First-principles data

compound & space group & system & functional & QTAIM atomic charge of Be in the ground state [e] \\
\hline
zinc-blende InP & F$\bar{4}$3m & substitutional Be impurity at the In site adjacent to a substitutional Sn impurity at the In site, charge 0, atom: Be with 4 P at 2.23 to 2.30 Å, part of the defect & DFT-r2SCAN & 1.57 \\